## InGaAlN₃ (Cm, no. 8)
DFT (PBEsol) results
remark: doubtful
hole mass (harmonic mean over directions): 0.393 m_e